| compound | case | theory | remark | ²⁷Al Fermi contact coupling A_iso [MHz] | ²⁷Al anisotropic hyperfine constant b (A∥ = a + 2b) [MHz] |
|---|---|---|---|---|---|
| Al1 N1 | vanadium atom occupying an aluminum lattice site, charge +1, spin 1/2, about Cs symmetry, nucleus: Al with 4 N at 1.88 to 1.93 Å, 3.13 Å from the atom with the most spin, mean of 2 alike | PBEsol on HSE06 geometries | not a gapped ground state in this method; sensitive to the k-mesh; the isotropic part lacks core polarization | 9.38 | 0.94 |